Calculated properties

Formula & Symmetry & experimental value & Functional & Remark & net spin moment [μB per atom] \\
\hline
WRe2AlSi & I4mm & - & DFT (r2SCAN) & - & 0.00 \\
zinc monoxide (ZnO) & F-43m & ZnO (P63mc): saturation moment per atom 0.0045 μB (298 K, defect-induced magnetism, 480 nm thick film, maximum versus thickness; bulk is diamagnetic, SQUID magnetometry) & DFT (r2SCAN) & - & 0.00 \\
RbLaPt4 & P-3m1 & - & r²SCAN+rVV10 & - & 0.00 \\
Na2Y3Au4 & I4/mmm & - & r²SCAN+rVV10 & - & 0.00 \\
Nb3Ru2CuSn3 & Imm2 & - & DFT (r2SCAN) & - & 0.00 \\
NiCu2Al4 & R-3m & - & DFT (r2SCAN) & - & 0.00 \\
PbHf3Si4O16 & P-4m2 & - & r²SCAN+rVV10 & - & 0.00 \\
Y3Sc4Ni2 & P-62m & - & DFT (r2SCAN) & the magnetic order is undecided & 0.10 \\